{"compound": "trigonal Mg₃HgSe₃Te", "space_group": "P3m1", "system": "ε_biax = +1.2% in the (11-20) plane", "method": "B3LYP+SOC", "volume [Å³ per atom]": 30.0}